crystal & symmetry & system & method & remark & E$_{a}$ of W net-transport diffusivity (not tracer) at 300 °C, ∥ c [eV] & log10 D_W (cm²/s) at 100 °C, ∥ c, net transport, not tracer & log10 D_W (cm²/s) at 300 °C, ∥ c, net transport, not tracer & log10 D_W (cm²/s) at 400 °C, ∥ c, net transport, not tracer & D$_{0}$ of W for net transport (not tracer), ∥ c [cm²/s] & V$_{a}$ of D_W parallel to the c-axis (net-transport diffusivity, not tracer) [atomic volumes] \\
\hline
WSi2 & I4/mmm & 0.2 at.% excess Si & r2SCAN + transition-state theory with r2SCAN vibrations & this method missed its lab check on diffusion in compounds; a lower path may exist; may not be converged with the cell's size & 7.64 & -104.4 & -68.6 & -58.6 & 0.04 & 0.31 \\